With r2SCAN+SOC, we obtain for YWF₆ (#225) an atomic volume of 18.7 Å³ per atom. Calculations on Sb₃AlNAs₃ (#8) (biaxial ε∥ = +3%, (001) plane) with DFT (r2SCAN) (remark: doubtful: it relaxed to a cell whose proportions differ from the given one's by over 8%; without LO-TO splitting) yield a highest Γ-point phonon frequency of 697 1/cm. Calculations on MgZnSe₂ (#160) with RS-DDH yield a calculated bandgap energy of 2.88 eV. With hybrid DFT (HSE06), we obtain for CaCuPN (P4/nmm) a calculated bandgap energy of 0.00 eV. With DFT (r2SCAN), we obtain for Cu₂HfTe₃ (#11) (remark: without LO-TO splitting) a highest Γ-point phonon frequency of 200 1/cm. With DFT (r2SCAN), we obtain for Mg₂Cd₂Zn₂SeS₅ (#1) a mh* (harmonic average over directions) of 0.479 m0, a frequency of the highest optical mode at Γ in the computed cell of 352.6 1/cm and a formation energy referenced to the Cm phases of MgCdZnSe₃ and MgCdZnS₃ of -0.449 meV/atom. With DFT (r2SCAN), we obtain for Ni₂PdS₄ (#65) (P = 12 GPa) (remark: without LO-TO splitting) a highest Γ-point phonon frequency of 342 1/cm. Calculations on BaSrI2Br2 (Pmn21) with mTASK yield a mh* (harmonic average over directions) of 1.093 m0. Calculations on Sn2SiC (P3m1) (+1% uniaxial strain along [0001]) with DFT (r2SCAN) yield an atomic volume of 21.6 Å³ per atom. Calculations on LiMgAuSe₂ (#49) with r2SCAN+D3(BJ)+SOC yield a formation energy of -0.98 eV per atom. With TM, we obtain for LaCu2Zn2 (Fmmm) a N(E) within ~0.4 eV of EF of 0.654 states/eV per atom. Calculations on Ba₆Co₂NiGe₃ (#8) with HSEsol yield a magnetization M of 0.26 μB per atom. Calculations on Zn4OTe3 (P-43m) (+1.5% biaxial strain in the (001) plane) with hybrid DFT (HSE06) (remark: without LO-TO splitting) yield a highest Γ-point phonon frequency of 327 1/cm. Calculations on Nb₃CuAg (#107) with HISS yield an atomic volume of 16.6 Å³ per atom. With DFT (r2SCAN), we obtain for Mg₂Hg₂S₃Se (#160) (biaxial ε∥ = -3%, (112̄0) plane) a lowest zone-centre optic mode frequency (negative when imaginary) of 17.86 1/cm. Calculations on Mg3Cd2Se5 (I-4m2) with PET-MAD-S 1.6 (machine-learned potential) (remark: without LO-TO splitting) yield a highest Γ-point phonon frequency of 322 1/cm. Calculations on CaYPd₆Au₄ (#71) with r2SCAN+SOC yield a N(E) within ~0.4 eV of EF of 0.480 states/eV per atom. Calculations on Ga2SiS (I-42d) with DFT (r2SCAN) yield an atomic volume of 21.5 Å³ per atom. Calculations on ZrTiAs₂ (#187) with DFT (r2SCAN) yield an a-axis lattice constant of 3.741 Å, a c of 12.45 Å, a D_calc of 6.356 g/cm3 and a mean nearest-neighbour distance of 2.619 Å. With DFT (LDA), we obtain for Au2CdSiTe4 (I-42m) a formation energy of -0.02 eV per atom. Calculations on Li₂PbSe₃ (#44) with DFT (r2SCAN) (remark: doubtful: two programs disagree under PBEsol) yield a mh* (harmonic average over directions) of 0.598 m0. With r2SCAN-L, we obtain for LiAlSnPbO₆ (#146) an atomic volume of 11.2 Å³ per atom. Calculations on Ta5Cr (P-3m1) with SevenNet-0 (machine-learned potential) yield an elastic constant C44 of 18.52 GPa, a VRH Poisson's ratio of 0.472, a polycrystalline longitudinal sound velocity of 3.631 km s⁻¹, a polycrystalline transverse sound velocity of 0.834 km s⁻¹ and a Debye temperature from elastic constants of 109.6 K. Calculations on LiBeZrAu (#216) with DFT (r2SCAN) yield a formation energy of -0.31 eV per atom. Calculations on Zn₇S₂Se₂Te₃ (#160) with Stillinger-Weber (force field) yield a compression modulus of 89 GPa. With hybrid DFT (HSE06), we obtain for GaAl2BAs4 (P3m1) a D_calc of 4.376 g/cm3, a mean nearest-neighbour distance of 2.312 Å, an a-axis lattice constant of 3.849 Å, a c of 12.84 Å and a first-shell ⟨d⟩ at the As site of 2.370 Å. With DFT (r2SCAN), we obtain for PtS (#84) (uniaxially strained by -1.5% along [110]) a lowest zone-centre optic mode frequency (negative when imaginary) of 79.41 1/cm. With DFT (r2SCAN), we obtain for Mg₄SbAs₇ (#1) a static relative permittivity of 9.8. Calculations on TaPt₅ (#12) (biaxial ε∥ = -3%, (001) plane) with hybrid DFT (HSE06) yield a calculated bandgap energy of 0.00 eV. Calculations on FrCdICl₂ (#123) with hybrid DFT (HSE06) yield a calculated bandgap energy of 1.84 eV. Calculations on BaCu₂O₂ (#141) with WC yield a calculated bandgap energy of 1.47 eV. Calculations on SrCa2SnO (P4/mmm) with LAK yield a formation energy of -1.65 eV per atom.